| crystal | symmetry | system | functional | result |
|---|---|---|---|---|
| Bi2CdCaCs2 | P-4m2 | - | PBEsol | C33 25.56 GPa; C44 5.43 GPa; polycrystalline longitudinal elastic wave velocity vl 2.272 km s⁻¹; shear sound speed (polycrystalline) 1.254 km s⁻¹; θD^el 121.9 K |
| NaAlAsH | P63mc | +2% uniaxial strain along [11-20] | PBEsol | energy relative to the unstrained structure 1.905 meV/atom; uniaxial stress σ (positive in tension) 1.646 GPa |
| ZnCoHf | Cmcm | - | PBEsol | θD^el 351.4 K |
| Al2Rh3Ba | P6/mmm | - | HSE06 | theoretical VBM–CBM gap 0.00 eV |